Relaxed structures from a DFT study of a Ge dangling bond (backed by two Ge and one Si) near the interface of SiO2 on relaxed Si0.25Ge0.75(001)

They can include metastable forms and reference structures, such as a clean host or a free molecule. Learned potentials proposed many of the starting structures, and made any amorphous part.

A reaction's end (FGe70H4O72Si66, net moment 1 μB), relaxed in r2SCAN:
213
Lattice="11.2212 0 0 0 11.2212 0 0.0683 0.5976 30.4881" pbc="T T T"
O 10.567 5.546 0.111
O 11.161 0.317 0.348
O 5.41 9.316 0.438
O 3.596 11.136 0.432
Ge 6.708 1.237 0.481
Ge 1.669 7.42 0.486
Si 4.792 4.829 0.715
Si 6.688 6.38 0.72
Si 0.987 1.49 0.815
Si 10.094 10.384 0.822
Si 9.63 4.475 0.899
Si 5.901 8.383 1.699
Si 2.783 0.381 1.812
Ge 5.677 2.955 1.937
Ge 2.912 5.825 1.878
Ge 8.354 0.218 2.015
Ge 0.103 8.651 1.96
Ge 11.063 3.035 2.115
Ge 8.313 5.749 2.325
Ge 4.183 1.604 3.331
Ge 1.465 4.412 3.335
Ge 4.312 7.278 3.278
Ge 7.058 9.834 3.309
Ge 1.593 10.031 3.309
Ge 9.868 7.273 3.417
Ge 9.722 1.599 3.523
Ge 7.014 4.202 3.6
Ge 0.049 0.139 4.747
Si 2.925 8.63 4.742
Ge 5.601 11.312 4.686
Si 2.834 3.011 4.758
Ge 0.037 5.79 4.777
Ge 5.573 5.76 4.794
Si 8.486 8.62 4.817
Si 8.445 2.945 4.99
Ge 1.443 1.601 6.136
Ge 1.482 7.229 6.121
Ge 7.07 7.18 6.143
Ge 7.005 1.492 6.191
Si 4.181 4.37 6.173
Si 9.867 4.387 6.204
Si 4.24 9.98 6.154
Si 9.864 9.983 6.169
Ge 2.854 0.163 7.545
Ge 5.64 8.601 7.541
Ge 0.034 2.988 7.572
Ge 5.595 2.965 7.552
Ge 2.825 5.778 7.564
Ge 8.465 5.772 7.577
Ge 0.036 8.599 7.558
Ge 8.471 11.348 7.58
Ge 4.211 1.584 9.012
Ge 9.846 1.579 8.994
Ge 7.056 4.338 8.983
Ge 1.443 4.365 9.006
Ge 4.229 7.201 8.975
Ge 9.838 7.201 9.004
Ge 1.46 9.978 8.998
Ge 7.059 9.957 9.001
Si 2.849 3 10.399
Si 8.473 2.974 10.382
Ge 11.219 5.743 10.404
Ge 5.615 5.756 10.376
Si 2.862 8.589 10.39
Si 8.44 8.592 10.394
Ge 0.03 11.378 10.414
Ge 5.643 11.381 10.404
Si 9.812 9.964 11.741
Ge 1.468 1.614 11.797
Ge 7.087 1.603 11.79
Si 9.823 4.332 11.779
Si 4.217 4.371 11.768
Ge 1.455 7.16 11.757
Ge 7.035 7.184 11.768
Si 4.243 9.966 11.757
Ge 8.426 5.727 13.145
Ge 11.185 8.546 13.088
Ge 11.245 3.01 13.217
Ge 5.66 3.057 13.161
Ge 2.829 5.719 13.203
Ge 5.592 8.574 13.188
Ge 2.91 11.389 13.152
Ge 8.488 11.368 13.184
Ge 1.394 9.96 14.419
Ge 4.343 1.61 14.579
Ge 9.846 1.603 14.635
Ge 9.838 7.092 14.554
Ge 4.142 7.189 14.634
Ge 7.09 9.922 14.579
Ge 1.451 4.345 14.727
Ge 7.001 4.464 14.683
Si 8.512 8.53 15.934
Si 2.667 8.597 15.918
Si 2.886 2.874 16.047
Si 8.431 3.022 15.984
Ge 0.086 11.348 15.955
Ge 5.762 11.369 15.998
Ge 11.245 5.821 16.136
Ge 5.566 5.923 16.142
Ge 3.775 10.371 17.03
Si 2.044 0.86 17.127
Si 10.315 9.514 17.114
Si 7.22 1.554 17.338
Si 0.84 7.837 17.261
Si 4.269 4.301 17.384
Si 7.061 7.39 17.429
Ge 9.906 4.21 17.487
H 10.925 3.166 17.97
O 8.426 0.907 18.286
O 7.739 6.276 18.394
Si 5.555 2.672 18.541
O 3.306 5.083 18.508
O 6.493 8.551 18.462
H 3.976 10.016 18.5
O 9.899 9.943 18.656
O 1.868 0.802 18.789
O 1.035 7.71 18.912
O 4.374 1.611 18.977
Si 8.887 5.507 19.228
Si 9.011 11.087 19.379
Si 2.937 1.587 19.721
O 0.897 5.221 19.657
Si 2.388 4.626 19.765
O 9.95 6.618 19.77
O 2.282 3.043 19.851
O 6.233 3.18 19.923
Si 0.331 6.707 19.973
Si 6.658 9.161 19.956
O 7.71 10.382 20.045
O 9.967 0.623 20.472
O 8.163 4.838 20.526
O 5.215 9.694 20.5
Si 6.714 4.276 20.989
O 5.587 5.436 21.037
O 7.152 8.007 21.003
O 3.199 0.997 21.186
O 2.988 5.119 21.171
O 3.963 7.512 21.262
O 0.668 7.151 21.484
Si 4.226 5.98 21.704
Si 4.42 8.988 21.734
Si 10.568 11.454 21.936
O 10.063 9.937 22.147
O 3.13 9.827 22.203
O 0.955 11.45 22.175
O 6.848 3.512 22.394
Si 2.563 11.343 22.375
Si 6.937 7.985 22.612
O 5.533 8.768 22.921
O 9.924 1.215 23.047
Si 0.509 6.892 23.067
O 6.911 6.47 23.16
O 4.234 5.838 23.316
O 11.031 5.47 23.387
O 8.143 8.687 23.382
Si 9.669 9.136 23.481
O 10.745 7.981 23.72
O 3.09 0.647 23.812
O 1.935 6.997 23.802
Si 6.561 3.058 23.91
O 5.18 2.244 24.05
Si 9.316 1.949 24.342
O 7.71 2 24.33
O 9.861 3.443 24.376
Si 3.214 6.302 24.489
Si 10.144 4.989 24.652
Si 7.179 5.921 24.667
O 6.571 4.42 24.806
O 8.781 5.836 24.839
O 9.699 10.089 24.751
Si 4.081 1.384 24.867
O 2.791 4.999 25.331
O 3.932 7.38 25.449
O 9.752 1.211 25.742
O 3.187 2.431 25.703
O 6.529 6.99 25.709
O 4.774 11.581 25.929
O 10.983 5.139 26.015
Si 10.235 10.893 25.997
O 0.626 10.819 26.105
Si 3.219 3.877 26.402
Si 5.193 7.593 26.443
O 5.231 9.163 26.859
H 8.777 1.881 27.083
O 4.654 4.208 27.057
Si 4.526 10.592 27.205
O 9.592 10.272 27.343
O 2.916 10.44 27.355
Si 1.438 11.037 27.501
O 2.192 3.855 27.623
Si 10.731 5.069 27.603
F 8.16 2.277 27.664
O 1.343 1.383 27.835
O 5.008 6.722 27.795
O 9.227 5.569 27.95
O 10.952 3.548 28.158
Si 5.229 5.167 28.219
O 6.783 4.759 28.35
O 0.58 6.088 28.283
Si 1.194 2.877 28.404
O 5.048 11.179 28.639
Si 10.309 9.743 28.697
O 0.647 10.216 28.653
O 10.34 8.147 28.882
Si 8.069 5.402 29.066
Si 0.177 7.069 29.513
O 4.497 4.973 29.65
O 7.555 6.815 29.737
O 9.507 10.401 29.927
O 1.583 2.861 29.964
O 8.665 4.447 30.256
Si 5.126 11.363 30.274
H 2.74 9.037 30.432

A reaction's end (FGe70H4O72Si66, net moment 1 μB), relaxed in r2SCAN:
213
Lattice="11.2212 0 0 0 11.2212 0 0.0683 0.5976 30.4881" pbc="T T T"
O 10.579 5.567 0.116
O 11.149 0.315 0.354
O 3.552 11.11 0.441
Ge 6.659 1.127 0.549
Ge 1.675 7.423 0.478
O 5.347 9.278 0.467
Si 4.799 4.836 0.705
Si 6.694 6.384 0.725
Si 0.975 1.49 0.812
Si 10.098 10.368 0.823
Si 9.636 4.502 0.903
Si 5.885 8.362 1.722
Si 2.759 0.376 1.827
Ge 5.687 2.967 1.923
Ge 2.912 5.82 1.87
Ge 0.113 8.645 1.961
Ge 8.376 0.181 2.051
Ge 11.058 3.041 2.106
Ge 8.319 5.763 2.333
Ge 4.194 1.601 3.318
Ge 1.467 4.406 3.33
Ge 4.306 7.26 3.291
Ge 7.052 9.816 3.324
Ge 1.589 10.024 3.322
Ge 9.875 7.279 3.426
Ge 9.732 1.601 3.529
Ge 7.026 4.202 3.597
Si 2.924 8.622 4.749
Ge 5.598 11.306 4.691
Ge 0.051 0.136 4.756
Si 2.845 3.006 4.75
Ge 5.576 5.747 4.8
Ge 0.042 5.784 4.778
Si 8.488 8.614 4.829
Si 8.447 2.941 4.993
Ge 1.454 1.597 6.135
Ge 1.482 7.223 6.127
Ge 7.072 7.171 6.149
Ge 7.006 1.488 6.193
Si 4.184 4.362 6.177
Si 9.871 4.383 6.206
Si 4.24 9.973 6.159
Si 9.864 9.983 6.177
Ge 2.856 0.157 7.549
Ge 5.642 8.595 7.544
Ge 0.041 2.984 7.571
Ge 5.596 2.959 7.556
Ge 2.827 5.771 7.566
Ge 8.468 5.766 7.582
Ge 0.036 8.594 7.562
Ge 8.471 11.346 7.587
Ge 4.213 1.578 9.016
Ge 9.851 1.576 8.995
Ge 7.058 4.333 8.986
Ge 1.446 4.36 9.009
Ge 4.231 7.195 8.978
Ge 9.839 7.197 9.009
Ge 1.461 9.973 9.002
Ge 7.06 9.952 9.004
Si 2.851 2.994 10.403
Si 8.477 2.969 10.384
Ge 11.22 5.739 10.407
Ge 5.617 5.751 10.379
Si 2.863 8.584 10.393
Si 8.441 8.587 10.397
Ge 0.031 11.374 10.417
Ge 5.644 11.376 10.409
Si 9.813 9.96 11.744
Ge 1.469 1.61 11.8
Ge 7.09 1.599 11.792
Si 9.824 4.328 11.782
Si 4.219 4.366 11.771
Ge 1.457 7.156 11.759
Ge 7.035 7.179 11.771
Si 4.243 9.961 11.76
Ge 8.426 5.722 13.147
Ge 11.186 8.542 13.091
Ge 11.246 3.006 13.22
Ge 5.662 3.053 13.163
Ge 2.83 5.714 13.206
Ge 5.592 8.57 13.19
Ge 2.911 11.385 13.155
Ge 8.49 11.364 13.187
Ge 1.395 9.957 14.421
Ge 4.344 1.606 14.581
Ge 9.846 1.6 14.638
Ge 9.838 7.087 14.556
Ge 4.143 7.186 14.636
Ge 7.089 9.918 14.581
Ge 1.451 4.341 14.73
Ge 7.002 4.46 14.686
Si 8.512 8.525 15.933
Si 2.668 8.594 15.919
Si 2.887 2.871 16.048
Si 8.432 3.02 15.988
Ge 0.087 11.345 15.957
Ge 5.761 11.365 15.999
Ge 11.244 5.816 16.139
Ge 5.566 5.92 16.144
Ge 3.775 10.368 17.032
Si 2.045 0.858 17.128
Si 10.314 9.509 17.112
Si 7.22 1.55 17.339
Si 0.84 7.834 17.259
Si 4.268 4.299 17.387
Si 7.061 7.387 17.431
Ge 9.905 4.206 17.493
H 10.926 3.162 17.972
O 8.427 0.899 18.28
O 7.738 6.27 18.392
Si 5.556 2.67 18.544
O 3.301 5.082 18.508
O 6.494 8.549 18.462
H 3.977 10.014 18.502
O 9.895 9.934 18.652
O 1.868 0.802 18.788
O 1.035 7.71 18.909
O 4.372 1.613 18.98
Si 8.886 5.507 19.232
Si 9.013 11.082 19.377
Si 2.935 1.589 19.723
O 0.895 5.227 19.663
Si 2.385 4.627 19.768
O 9.949 6.622 19.766
O 2.278 3.044 19.85
O 6.242 3.18 19.921
Si 0.329 6.714 19.975
Si 6.659 9.159 19.958
O 7.71 10.38 20.043
O 9.975 0.619 20.46
O 8.164 4.84 20.531
O 5.216 9.691 20.5
Si 6.715 4.274 20.993
O 5.585 5.431 21.034
O 7.154 8.003 21.002
O 3.196 0.998 21.187
O 2.987 5.119 21.173
O 3.966 7.51 21.266
O 0.662 7.169 21.483
Si 4.227 5.977 21.707
Si 4.423 8.987 21.737
Si 10.563 11.468 21.935
O 3.134 9.828 22.205
O 10.042 9.958 22.16
O 0.953 11.443 22.172
O 6.843 3.509 22.395
Si 2.56 11.342 22.375
Si 6.941 7.979 22.612
O 5.539 8.767 22.921
O 9.927 1.251 23.022
Si 0.509 6.919 23.069
O 6.905 6.462 23.158
O 4.234 5.831 23.318
O 11.025 5.502 23.39
O 8.15 8.667 23.384
Si 9.664 9.153 23.497
O 10.765 8.02 23.729
O 3.089 0.65 23.811
O 1.942 7.008 23.791
Si 6.573 3.049 23.914
O 5.188 2.238 24.058
O 7.72 1.99 24.323
Si 9.332 1.962 24.343
O 9.835 3.473 24.344
Si 3.212 6.308 24.486
Si 10.138 5.006 24.649
Si 7.181 5.921 24.667
O 6.588 4.414 24.809
O 9.662 10.097 24.772
Si 4.078 1.389 24.866
O 8.783 5.863 24.851
O 2.784 5.014 25.338
O 3.929 7.391 25.441
O 9.817 1.239 25.71
O 3.184 2.443 25.692
O 6.522 6.987 25.708
O 4.753 11.582 25.937
O 10.982 5.134 26.015
Si 10.222 10.925 26
O 0.615 10.79 26.112
Si 3.215 3.884 26.4
Si 5.189 7.597 26.436
O 5.231 9.165 26.855
H 6.849 2.107 27.034
O 4.654 4.213 27.051
Si 4.507 10.582 27.202
O 9.58 10.3 27.351
O 2.902 10.418 27.361
Si 1.426 11.027 27.499
O 2.193 3.852 27.626
Si 10.738 5.069 27.603
O 1.35 1.379 27.819
O 4.996 6.729 27.791
O 9.237 5.575 27.959
O 10.953 3.552 28.167
Si 5.235 5.176 28.205
O 6.797 4.789 28.322
O 0.588 6.091 28.281
Si 1.191 2.868 28.397
O 5.024 11.156 28.65
Si 10.298 9.752 28.692
O 0.637 10.229 28.67
O 10.342 8.153 28.866
Si 8.071 5.427 29.067
F 7.476 2.169 29.51
Si 0.179 7.081 29.501
O 4.516 4.972 29.643
O 7.548 6.84 29.734
O 9.496 10.381 29.941
O 1.584 2.842 29.958
O 8.656 4.491 30.273
Si 5.066 11.309 30.28
H 2.749 9.041 30.437

A reaction's end (FGe70H3O72Si66), relaxed in r2SCAN:
212
Lattice="11.2212 0 0 0 11.2212 0 0.0683 0.5976 30.4881" pbc="T T T"
O 10.583 5.564 0.11
O 11.154 0.316 0.35
O 3.552 11.114 0.438
Ge 6.66 1.132 0.54
Ge 1.677 7.425 0.475
O 5.345 9.281 0.466
Si 4.801 4.839 0.7
Si 6.696 6.388 0.72
Si 0.977 1.493 0.811
Si 10.101 10.371 0.819
Si 9.637 4.503 0.898
Si 5.886 8.365 1.719
Si 2.76 0.379 1.825
Ge 5.688 2.969 1.918
Ge 2.913 5.821 1.866
Ge 8.378 0.186 2.043
Ge 0.114 8.647 1.957
Ge 11.057 3.044 2.104
Ge 8.32 5.766 2.328
Ge 4.195 1.604 3.315
Ge 1.468 4.409 3.326
Ge 4.307 7.261 3.288
Ge 7.054 9.82 3.319
Ge 1.589 10.027 3.319
Ge 9.876 7.28 3.422
Ge 9.732 1.603 3.526
Ge 7.027 4.205 3.593
Si 2.845 3.008 4.747
Si 2.925 8.624 4.745
Ge 5.599 11.308 4.688
Ge 0.051 0.137 4.753
Ge 5.577 5.749 4.797
Ge 0.042 5.786 4.775
Si 8.489 8.617 4.825
Si 8.447 2.943 4.99
Ge 1.454 1.599 6.131
Ge 1.482 7.225 6.123
Ge 7.073 7.173 6.144
Ge 7.006 1.49 6.19
Si 4.184 4.363 6.174
Si 9.871 4.385 6.203
Si 4.24 9.975 6.156
Si 9.864 9.985 6.174
Ge 2.857 0.159 7.546
Ge 5.643 8.596 7.541
Ge 0.041 2.985 7.567
Ge 5.596 2.96 7.554
Ge 2.827 5.773 7.563
Ge 8.468 5.768 7.579
Ge 0.036 8.596 7.56
Ge 8.47 11.348 7.583
Ge 4.213 1.579 9.014
Ge 9.851 1.578 8.992
Ge 7.058 4.335 8.983
Ge 1.446 4.362 9.006
Ge 4.231 7.197 8.975
Ge 9.839 7.198 9.006
Ge 1.461 9.975 8.999
Ge 7.06 9.954 9.001
Si 2.85 2.996 10.4
Si 8.477 2.971 10.382
Ge 11.22 5.74 10.405
Ge 5.617 5.753 10.376
Si 2.863 8.586 10.39
Si 8.441 8.589 10.395
Ge 0.031 11.376 10.414
Ge 5.644 11.377 10.406
Si 9.812 9.962 11.741
Ge 1.468 1.612 11.798
Ge 7.09 1.601 11.789
Si 9.824 4.33 11.78
Si 4.218 4.368 11.768
Ge 1.456 7.158 11.757
Ge 7.035 7.181 11.768
Si 4.243 9.963 11.758
Ge 8.426 5.725 13.145
Ge 11.186 8.544 13.088
Ge 11.245 3.008 13.218
Ge 5.662 3.055 13.161
Ge 2.83 5.716 13.203
Ge 5.592 8.572 13.188
Ge 2.91 11.387 13.152
Ge 8.489 11.366 13.184
Ge 1.394 9.959 14.419
Ge 4.344 1.609 14.579
Ge 9.845 1.602 14.636
Ge 9.838 7.089 14.553
Ge 4.142 7.187 14.634
Ge 7.089 9.921 14.579
Ge 1.451 4.343 14.728
Ge 7.002 4.462 14.683
Si 8.512 8.528 15.932
Si 2.667 8.596 15.917
Si 2.887 2.873 16.047
Si 8.432 3.022 15.986
Ge 0.086 11.347 15.955
Ge 5.761 11.368 15.997
Ge 11.244 5.819 16.137
Ge 5.566 5.921 16.142
Ge 3.775 10.37 17.03
Si 2.045 0.86 17.126
Si 10.313 9.512 17.111
Si 7.219 1.553 17.339
Si 0.84 7.837 17.258
Si 4.268 4.301 17.386
Si 7.061 7.39 17.429
Ge 9.905 4.209 17.491
H 10.925 3.164 17.97
O 8.427 0.903 18.279
O 7.738 6.274 18.391
Si 5.556 2.672 18.545
O 3.303 5.087 18.506
O 6.494 8.552 18.46
H 3.977 10.015 18.499
O 9.895 9.938 18.651
O 1.868 0.804 18.787
O 1.034 7.714 18.908
O 4.372 1.614 18.98
Si 8.886 5.509 19.23
Si 9.013 11.085 19.376
Si 2.934 1.591 19.722
O 0.896 5.229 19.66
O 2.278 3.047 19.844
Si 2.385 4.63 19.764
O 9.949 6.624 19.766
O 6.239 3.18 19.924
Si 0.329 6.716 19.973
Si 6.657 9.163 19.956
O 7.709 10.384 20.042
O 9.973 0.623 20.46
O 8.164 4.842 20.528
O 5.213 9.694 20.497
Si 6.716 4.275 20.993
O 5.586 5.433 21.036
O 7.152 8.008 21
O 3.191 1.004 21.188
O 2.988 5.12 21.17
O 3.964 7.512 21.264
O 0.664 7.17 21.481
Si 4.227 5.98 21.706
Si 4.42 8.991 21.734
Si 10.56 11.472 21.937
O 3.129 9.832 22.2
O 10.046 9.959 22.157
O 0.949 11.453 22.179
O 6.85 3.512 22.396
Si 2.558 11.346 22.376
Si 6.938 7.986 22.61
O 5.536 8.772 22.919
O 9.911 1.25 23.022
Si 0.507 6.918 23.066
O 6.906 6.469 23.156
O 4.232 5.834 23.317
O 11.025 5.5 23.386
O 8.146 8.678 23.381
Si 9.664 9.155 23.494
O 10.759 8.015 23.725
O 3.093 0.649 23.811
O 1.94 7.01 23.791
Si 6.571 3.057 23.915
O 5.184 2.248 24.055
O 7.712 1.999 24.342
Si 9.325 1.964 24.346
O 9.833 3.474 24.342
Si 3.212 6.312 24.485
Si 10.138 5.006 24.646
Si 7.182 5.928 24.665
O 6.584 4.422 24.808
O 8.783 5.865 24.848
O 9.667 10.097 24.769
Si 4.078 1.394 24.865
O 2.787 5.02 25.34
O 3.931 7.398 25.435
O 9.814 1.24 25.711
O 3.179 2.446 25.689
O 6.524 6.995 25.705
O 4.762 11.596 25.94
O 10.982 5.134 26.011
Si 10.223 10.926 25.998
O 0.617 10.797 26.108
Si 3.216 3.886 26.399
Si 5.189 7.602 26.432
O 5.231 9.17 26.852
O 4.658 4.207 27.049
Si 4.51 10.589 27.199
O 9.584 10.299 27.348
O 2.904 10.427 27.354
Si 1.428 11.032 27.496
O 2.195 3.856 27.625
Si 10.74 5.073 27.599
O 1.35 1.383 27.82
O 4.994 6.729 27.783
O 9.24 5.579 27.955
O 10.954 3.556 28.166
Si 5.238 5.177 28.199
O 6.801 4.793 28.312
O 0.59 6.095 28.275
Si 1.193 2.873 28.397
O 5.025 11.16 28.648
Si 10.301 9.753 28.689
O 0.641 10.23 28.665
O 10.344 8.154 28.865
Si 8.073 5.429 29.061
F 7.458 2.175 29.494
Si 0.182 7.082 29.498
O 4.521 4.974 29.638
O 7.548 6.842 29.73
O 9.5 10.385 29.936
O 1.586 2.848 29.958
O 8.656 4.492 30.268
Si 5.066 11.313 30.279
H 2.75 9.042 30.432

A reaction's end (FGe70H4O72Si66, net moment 1 μB), relaxed in HSE06:
213
Lattice="11.2212 0 0 0 11.2212 0 0.0683 0.5976 30.4881" pbc="T T T"
O 10.57 5.55 0.129
O 11.163 0.312 0.364
O 5.408 9.31 0.447
O 3.603 11.129 0.446
Ge 6.708 1.228 0.487
Ge 1.675 7.418 0.5
Si 4.801 4.838 0.734
Si 6.693 6.382 0.744
Si 0.986 1.489 0.811
Si 10.1 10.378 0.829
Si 9.631 4.481 0.913
Si 5.901 8.385 1.71
Si 2.783 0.386 1.813
Ge 5.682 2.954 1.942
Ge 2.917 5.826 1.892
Ge 8.358 0.214 2.02
Ge 0.11 8.65 1.971
Ge 11.069 3.036 2.12
Ge 8.32 5.754 2.344
Ge 4.182 1.611 3.335
Ge 1.469 4.412 3.343
Ge 4.314 7.284 3.287
Ge 7.062 9.833 3.316
Ge 1.597 10.039 3.315
Ge 9.873 7.28 3.43
Ge 9.723 1.6 3.526
Ge 7.017 4.199 3.606
Ge 0.051 0.142 4.749
Ge 5.602 0.093 4.684
Si 2.929 8.637 4.747
Si 2.837 3.014 4.766
Ge 0.041 5.791 4.783
Ge 5.577 5.762 4.796
Si 8.488 8.623 4.827
Si 8.449 2.946 4.996
Ge 1.445 1.603 6.14
Ge 1.486 7.234 6.123
Ge 7.072 7.181 6.147
Ge 7.005 1.493 6.192
Si 4.184 4.374 6.175
Si 9.869 4.389 6.207
Si 4.243 9.986 6.157
Si 9.867 9.988 6.172
Ge 2.857 0.167 7.547
Ge 5.642 8.605 7.541
Ge 0.036 2.992 7.573
Ge 5.598 2.97 7.552
Ge 2.829 5.782 7.565
Ge 8.468 5.774 7.58
Ge 0.038 8.603 7.56
Ge 8.474 11.351 7.582
Ge 4.213 1.589 9.013
Ge 9.848 1.584 8.995
Ge 7.058 4.342 8.984
Ge 1.447 4.369 9.007
Ge 4.232 7.207 8.976
Ge 9.84 7.206 9.006
Ge 1.464 9.982 9
Ge 7.062 9.96 9.001
Si 2.852 3.005 10.401
Si 8.476 2.979 10.382
Ge 11.222 5.748 10.403
Ge 5.618 5.761 10.375
Si 2.865 8.594 10.391
Si 8.442 8.595 10.395
Ge 0.033 11.384 10.414
Ge 5.646 11.386 10.403
Si 9.814 9.969 11.737
Ge 1.47 1.619 11.799
Ge 7.09 1.608 11.787
Si 9.825 4.338 11.775
Si 4.219 4.377 11.765
Ge 1.459 7.165 11.756
Ge 7.035 7.189 11.769
Si 4.245 9.97 11.754
Ge 8.429 5.732 13.142
Ge 11.186 8.552 13.084
Ge 11.246 3.019 13.213
Ge 5.662 3.063 13.155
Ge 2.833 5.725 13.201
Ge 5.591 8.581 13.188
Ge 2.915 11.392 13.151
Ge 8.492 11.373 13.178
Ge 1.397 9.963 14.417
Ge 4.347 1.615 14.574
Ge 9.846 1.608 14.629
Ge 9.839 7.101 14.551
Ge 4.141 7.197 14.636
Ge 7.094 9.929 14.575
Ge 1.451 4.354 14.722
Ge 7.004 4.466 14.678
Si 8.515 8.539 15.93
Si 2.662 8.603 15.921
Ge 0.091 11.357 15.942
Si 2.887 2.88 16.032
Si 8.433 3.025 15.981
Ge 5.765 11.378 15.991
Ge 11.243 5.829 16.129
Ge 5.573 5.926 16.134
Ge 3.776 10.383 17.021
Si 2.05 0.872 17.112
Si 10.317 9.528 17.106
Si 7.22 1.564 17.339
Si 0.831 7.845 17.261
Si 4.27 4.3 17.365
Si 7.069 7.391 17.421
Ge 9.915 4.209 17.476
H 10.934 3.162 17.955
O 8.413 0.925 18.302
O 7.763 6.28 18.372
Si 5.545 2.676 18.526
O 3.311 5.081 18.488
O 6.496 8.543 18.457
H 3.977 10.028 18.492
O 9.9 9.973 18.64
O 1.865 0.823 18.771
O 1.015 7.709 18.911
O 4.367 1.61 18.952
Si 8.89 5.497 19.218
Si 9.008 11.098 19.379
O 0.907 5.219 19.634
Si 2.938 1.595 19.706
Si 2.398 4.632 19.747
O 2.297 3.053 19.847
O 9.952 6.594 19.783
O 6.195 3.195 19.914
Si 6.657 9.162 19.946
Si 0.331 6.694 19.97
O 7.713 10.376 20.033
O 9.956 0.623 20.485
O 8.149 4.821 20.498
O 5.214 9.699 20.48
Si 6.702 4.275 20.977
O 7.144 8.016 20.999
O 2.997 5.137 21.146
O 5.59 5.444 21.053
O 3.201 1.006 21.17
O 3.971 7.526 21.261
O 0.674 7.117 21.485
Si 4.225 5.994 21.7
Si 4.423 9.006 21.721
Si 10.576 11.464 21.942
O 3.134 9.846 22.187
O 10.099 9.942 22.158
O 0.963 11.477 22.166
O 6.847 3.503 22.374
Si 2.569 11.36 22.363
Si 6.933 8.012 22.607
O 5.534 8.8 22.908
O 9.931 1.211 23.061
Si 0.498 6.867 23.066
O 6.909 6.504 23.165
O 4.208 5.851 23.308
O 11.028 5.445 23.391
O 8.137 8.729 23.358
Si 9.673 9.131 23.473
O 10.71 7.944 23.693
O 3.097 0.659 23.8
O 1.911 6.991 23.822
Si 6.561 3.062 23.892
O 5.203 2.216 24.038
O 7.729 2.038 24.326
Si 9.329 1.943 24.359
O 9.922 3.414 24.432
Si 3.203 6.307 24.493
Si 10.148 4.976 24.663
Si 7.167 5.922 24.657
O 6.537 4.429 24.773
O 8.764 5.79 24.824
O 9.718 10.049 24.763
Si 4.093 1.381 24.86
O 2.806 5.004 25.342
O 3.932 7.383 25.446
O 3.217 2.443 25.691
O 6.527 6.986 25.708
O 9.71 1.171 25.753
O 4.766 11.575 25.929
O 10.97 5.185 26.026
Si 10.228 10.868 26.005
O 0.618 10.819 26.111
Si 3.232 3.878 26.407
Si 5.193 7.594 26.44
O 5.226 9.162 26.856
H 8.626 1.703 27.101
O 4.655 4.209 27.083
Si 4.521 10.588 27.206
O 9.593 10.242 27.349
O 2.911 10.44 27.353
Si 1.435 11.034 27.5
O 2.192 3.841 27.615
Si 10.73 5.079 27.611
F 8.01 1.98 27.742
O 1.34 1.378 27.828
O 5.013 6.723 27.79
O 9.229 5.571 27.974
O 10.95 3.548 28.133
Si 5.235 5.177 28.232
O 0.584 6.079 28.304
Si 1.186 2.872 28.392
O 6.79 4.769 28.362
O 5.038 11.166 28.645
Si 10.316 9.732 28.704
O 0.649 10.214 28.652
O 10.354 8.141 28.893
Si 8.07 5.413 29.086
Si 0.182 7.063 29.529
O 4.512 4.999 29.666
O 7.551 6.818 29.759
O 9.52 10.392 29.934
O 1.561 2.856 29.953
O 8.664 4.456 30.272
Si 5.124 11.352 30.278
H 2.742 9.03 30.434
